| Crystal | Symmetry | System | Functional | Result |
|---|---|---|---|---|
| La3YLu2O9 (lanthanum yttrium lutetium oxide) | P3m1, trigonal | +1.5% strain along the [0001] axis, no transverse cell relaxation | DFT-HSE06 | calculated energy band gap 5.34 eV |
| K2HgTiSe4 (potassium mercury titanium selenide) | I-42m, tetragonal | - | DFT-PBEsol | conduction-band effective mass 1.93 m_0 |
| Mn2IrRu2PtAl2 | P-4m2, tetragonal | fixed Mn2IrCo2PtAl2 cell | SevenNet-0 (machine-learned potential) | B_0 282 GPa |
| Rh4Co2In2BC | I4/mmm, tetragonal | - | vdW-DF-C09 | calculated energy band gap 0.00 eV |
| Ca3ScNSb2 | Immm, orthorhombic | ε_[010] = -0.5%, uniaxial | DFT-PBEsol | volume per atom 23.5 Å^3/atom |
| V-Ru-Ni compound V5Ru4Ni | P4/mmm, tetragonal | - | DFT-r2SCAN | R at 589 nm 63.55 %; n(589 nm) 4.984; 589 nm extinction coefficient 4.346; n(193 nm) 0.781; 193 nm extinction coefficient 2.731 |
| Ba2MnTeO6 | P4/mmm, tetragonal | P4/mmm configuration, 67% heteroatomic pairs | DFT-HSE06 | calculated energy band gap 0.00 eV |
| LiTiNO | Pmmn, orthorhombic | - | r2SCAN-L | calculated energy band gap 1.28 eV |